According to PBEsol, Ca6SnO8 in Fm-3m (under 1.5 GPa pressure) has a volume of 14 Å^3/atom.